Computed values

[r2SCAN meta-GGA] crystalline Cu₃Ni on a-HfO₂, with 2 O/nm² at the interface (remark: a learned potential made the glass): vacuum work function of the separated metal slab = 5.749 eV, unrelaxed W_sep = 1.903 J/m2
[r2SCAN+rVV10] hexagonal BaAg₅(0001) covered by orthorhombic NiSi(001): interface separation energy = 2.35 J/m2, minimum interfacial distance = 2.44 Å, Φ(NiSi) − Φ(BaAg₅) = 0.50 eV
[r2SCAN+rVV10 with HSE06 band edges] HfO₂(010) [Pbca] covered by bcc Ta(100) (remark: this method failed a lab check: a barrier's change between two metals on one substrate): electron Schottky barrier = 1.14 eV, hole Schottky barrier = 4.87 eV
[r2SCAN+rVV10 with HSE06 band edges] monoclinic Ag₂SiS₃(101̄) on a hexagonal MoSe₂(0001) substrate: valence band offset Ev(Ag₂SiS₃) − Ev(MoSe₂) = -0.81 eV, conduction band offset Ec(Ag₂SiS₃) − Ec(MoSe₂) = 0.29 eV
[r2SCAN+rVV10] fcc Ag(111) covered by tetragonal Zr₃GeO₈(101) (remark: an idealized interface; this method failed its lab check): relaxed-ion inverse interface capacitance = 1.5 m²/F, interface contribution to EOT (relaxed ions) = 0.5 Å
[r2SCAN meta-GGA] Ge/Si₀.₂₅Ge₀.₇₅(001) heterojunction with an interfacial Ge or Si atom replaced by P, sheet concentration of 1.59×10¹⁴ atoms/cm² (remark: the alloy is an ordered stand-in): ΔE (substituting for Ge in bulk Si₀.₂₅Ge₀.₇₅, relative to the main interface site) = 0.01 eV, ΔE (substituting for Si in bulk Si₀.₂₅Ge₀.₇₅, relative to the main interface site) = 0.07 eV, relative energy (Ge-site substitution in the 6th Si₀.₂₅Ge₀.₇₅ atomic layer vs. main interfacial site) = -0.01 eV, E(Ge site, Si₀.₂₅Ge₀.₇₅ atomic layer 3) − E(main interface site) = 0.00 eV, substitutional impurity energy on the silicon site in the second atomic plane of Si₀.₂₅Ge₀.₇₅, referenced to the principal interface site = 0.06 eV, substitutional impurity energy on the germanium site in the second atomic plane of Si₀.₂₅Ge₀.₇₅, referenced to the principal interface site = 0.01 eV
[HSE06+SOC] AlGaN (Al fraction 0.5)/AlN, (0001) orientation, at the in-plane lattice constant of Al₀.₅Ga₀.₅N: conduction band offset Ec(AlN) − Ec(Al₀.₅Ga₀.₅N) = 0.797 eV, theoretical band gap Eg of Al₀.₅Ga₀.₅N = 4.297 eV, theoretical band gap Eg of AlN = 5.356 eV
[r2SCAN+rVV10] orthorhombic AlInN₂(100) [wurtzite (11-20)] covered by tetragonal Ba₂OTe(001): interface separation energy = 0.63 J/m2, minimum interfacial distance = 2.80 Å, potential step due to the interface dipole = -1.13 eV
[r2SCAN+rVV10] hexagonal V₂AlC(0001) covered by trigonal PtSe₂(0001): interface separation energy = 2.60 J/m2, minimum interfacial distance = 2.37 Å, Φ(PtSe₂) − Φ(V₂AlC) = 0.09 eV
[r2SCAN+rVV10] tetragonal BaSrTi₂O₆(100) [perovskite (110)] covered by orthorhombic Pd₂B(010): minimum interfacial distance = 2.14 Å, potential step due to the interface dipole = 0.60 eV
[r2SCAN+rVV10] cubic PrB₆(111) covered by D03 LaMg₃(110): interface separation energy = 1.72 J/m2, minimum interfacial distance = 2.39 Å, Φ(LaMg₃) − Φ(PrB₆) = -0.36 eV
[r2SCAN+rVV10] PbFCl-type NdSF(001) covered by fcc Al(100): minimum interfacial distance = 2.41 Å, potential step due to the interface dipole = -0.39 eV